underdense amorphous InGaZnO4 of density 5.24 g/cm³, O atom (neighbours Ga at 1.81 Å (which has 4 O), Zn at 1.91 Å (4 O), In at 2.13 Å (5 O); 2.66 Å from the defect) at interstitial H (charge -1; as H on metal; nearest metals In at 1.8 Å, Zn at 2.7 Å, Zn at 2.7 Å, Ga at 2.9 Å and Ga at 3.3 Å) by r²SCAN (remark: such values missed their lab check; a learned potential made the glass; usually not the lowest form at this charge) => quadrupole coupling C_Q of ¹⁷O 4.68 MHz, field-gradient asymmetry η 0.72